DFT results

[r²SCAN with half a core hole] amorphous InGaZnO4, O atom (neighbours Ga at 1.92 Å (which has 4 O), Ga at 1.94 Å (4 O), Zn at 1.99 Å (5 O), In at 2.28 Å (6 O); 2.47 Å from the defect) at an O vacancy (charge +2; the missing O was bonded to 2 In and 1 Ga; nearest metals Ga at 2.4 Å, In at 2.5 Å, In at 2.5 Å, Ga at 3.0 Å and Zn at 3.1 Å), 1 eV broadening, energy scale calibrated to ZnO's measured peak (remark: such values missed their lab check; a learned potential made the glass): oxygen K-edge photoabsorption onset (defined by σ reaching 0.25 Mb) = 532.69 eV, center of mass of the O K-edge XAS spectrum between 528 and 548 eV = 539.20 eV, O K-edge XAS peak position (1st of 3 peaks) = 535.2 eV, photon energy of O K-edge absorption peak 2 of 3 = 538.8 eV, oxygen K-edge NEXAFS peak position (3rd peak out of 3) = 546.2 eV